First-principles data

compound & symmetry & system & method & remark & result \\
\hline
zinc-blende gallium phosphide & - & silicon–vacancy defect pair (Si_Ga–V_P), lowest-energy configuration for each charge state & HSE06 hybrid DFT & the pair may not be bound; not checked against measurements & defect level E(+2/0) − Ev, hydrostatic strain with ΔV/V₀ = -1.5% 0.794 eV; defect level E(+2/0) − Ev, hydrostatic strain with ΔV/V₀ = +1.5% 0.933 eV; (+2/0) transition level above the valence band maximum under +2% biaxial (001) in-plane strain, for the lowest-energy orientation 0.788 eV; defect level E(+2/0) − Ev in the most stable orientation, uniaxially stressed along [110] to -1% strain 0.717 eV; defect level E(+2/0) − Ev in the most stable orientation, uniaxially stressed along [110] to +1% strain 0.830 eV \\
low-density amorphous structure of InGaZnO4 at 5.53 grams per cubic centimetre & - & O atom (bonded to 1 In and 2 Ga; 3.75 Å from the defect) at an O vacancy (charge +2; the missing O was bonded to 2 In, 1 Ga and 1 Zn; nearest metals Ga at 2.0 Å, Zn at 2.0 Å, In at 2.2 Å, In at 2.7 Å and In at 2.8 Å) & r2SCAN meta-GGA & not checked against measurements; a learned potential made the glass; without the cell's charged background, about 0.2 eV higher per unit of positive charge; with the core hole its sign may differ & initial-state contribution to the O 1s binding energy shift from the average over O atoms in the defect-free film 0.08 eV; defect-induced initial-state shift in the O 1s binding energy of the same atom -0.05 eV \\
V_O near the m-HfO2(001)/a-SiO2 interface & - & m-HfO2, 5.9 Å from interface 2, 3×Hf coordination & HSE06 hybrid DFT & one site in one model; this method missed its lab check & +2/+1 transition energy with respect to the valence-band top of monoclinic HfO2 3.78 eV; EC(m-HfO2) − E(+2/+1) 1.90 eV; trap energy ET − EV for the +2/+1 transition, with respect to the a-SiO2 valence band 4.38 eV; EC − Et (+2/+1, a-SiO2) 3.10 eV; +1/0 transition energy with respect to the valence-band top of monoclinic HfO2 4.18 eV; EC(m-HfO2) − E(+1/0) 1.50 eV \\
H2S adsorbed on Mo(110)-(2×1)-O with 0.5 ML O in threefold hollows & - & coverage 0.89 per nm², reacted: split into SH (on Mo) and H (on Mo), 1 S-H bond opened & r2SCAN+rVV10 & not checked against measurements; other products may be lower & reactive adsorption energy from the gas (negative if exothermic) -1.94 eV \\
corundum (alumina) & - & lead incorporated on the aluminum sublattice (Pb_Al), q = +1, defect density 1×10²⁰ cm⁻³, without phonon-carrier scattering, orientational average & r2SCAN + T-matrix and Boltzmann transport & this method missed its lab check on dopants that give free carriers; the defect's scattering is probably a little low; may not be converged in the phonon mesh & κ_lat at 300 K with the defect modeled as a pure force-constant perturbation 34.2 W/m·K \\
gas-phase ligand-exchange reaction TaF5 + Al(CH3)3 → Ta(CH3)F4 + Al(CH3)2F & - & - & ωB97X-D3(BJ) & - & Ta–F bond distance (reacting bond, first reactant) 1.85 Å; Mayer bond order of the reacting Ta-F bond in the first reactant 1.07; Hirshfeld charge q_Ta in reactant 1 1.04 e; bond distance d(Al–C) (reactant 2, reacting bond) 1.96 Å; MBO(Al–C) for the reacting bond in the second reactant 1.05; q_Hirshfeld(Al) in reactant 2 0.59 e \\
orthorhombic CaSi (calcium monosilicide) & Cmcm & stoichiometric composition & r2SCAN + transition-state theory with r2SCAN vibrations & this method missed its lab check on diffusion in compounds; uses lower magnetic states in which it wasn't relaxed; a lower path may exist & Arrhenius activation energy of the c-axis mass-transport diffusion coefficient of Si (not the tracer coefficient) at 300 °C 2.09 eV; log₁₀ of the c-axis Si diffusivity for net mass transport (not the tracer diffusivity) in cm²/s at 100 °C -30.1; log₁₀ of the c-axis Si diffusivity for net mass transport (not the tracer diffusivity) in cm²/s at 300 °C -20.2; log₁₀ of the c-axis Si diffusivity for net mass transport (not the tracer diffusivity) in cm²/s at 400 °C -17.5; D0 of Si for net transport (not tracer), ∥ c 0.01 cm²/s; Va of D_Si parallel to the c-axis (net-transport diffusivity, not tracer) 0.86 atomic volumes \\
fluorinated β-phase Ga2O3(010) with 11.6 F per square nanometre & - & reaction Ga(NMe2)* + F* + Ga(NMe2)3(g) → Ga(NMe2)2* + GaF(NMe2)2(g) at a top Ga atom (originally bonded to 3 F and 2 O), 1.37 nm² supercell & RPBE//r2SCAN+rVV10 & not checked against measurements; a state may be metastable; the surface is metastable, as it has a lower form & reaction energy of the ligand uptake step 0.21 eV \\